PET-OMat-S (machine-learned potential) predicts that HfNbO₈Zr₂ (Pmm2, #25) (+1.2% isotropic strain within the (001) plane) has an energy relative to the unstrained cell of 5.245 meV/atom and a mean in-plane stress, positive in tension of 6.109 GPa. PET-OMat-S (machine-learned potential) gives a sheet of CrPSe₄ (in-plane ε_xx = ε_yy = +1.5%) an energy relative to the unstrained cell of 2.885 meV/atom and a mean in-plane stress, positive in tension of 0.803 N/m.